| Crystal | Symmetry | Theory | Result |
|---|---|---|---|
| BaCuO2 | P4/mmm | r2SCAN+D3(BJ) | volume 14.9 Å³/atom |
| Pt3Au | Cmmm | r2SCAN+SOC | density of states within about 0.2 eV of the Fermi level 1.045 states/eV per atom |
| BaWO₃ | #221 | WC | volume 13.1 Å³/atom |
| 2H-VTe₂ | - | r²SCAN | net magnetic moment 0.33 μB/atom |